orthorhombic Al1 In1 N2 in Pmc21, Co interstitial defect | the study of a defect (r²SCAN, against HSE06's band edges) | defect's formation energy in mid-gap, under the growth that favours it 2.92 eV | interstitial's formation energy in mid-gap, from its element 2.87 eV